formula	symmetry	system	theory	quadrupolar coupling constant χ of oxygen-17 [MHz]	site spin magnetisation (Voronoi-cell integration) [electrons]
m-ZrO2	-	substitutional Hf impurity at the Zr site paired with a substitutional Si impurity at the Zr site, charge -1, spin 1/2, about C1 symmetry, nucleus: O with 1 Si at 1.67 Å and 2 Zr at 2.12 to 2.20 Å, 1.67 Å from the atom with the most spin	r2SCAN on HSE06 geometries	-2.70	0.055
α-Al2O3	R-3c	substitutional Nb impurity at the Al site, charge +1, spin 1/2, about C1 symmetry, nucleus: O with 3 Al at 1.84 to 2.01 Å and 1 Nb at 1.99 Å, 1.99 Å from the atom with the most spin	r2SCAN on HSE06 geometries	1.75	0.062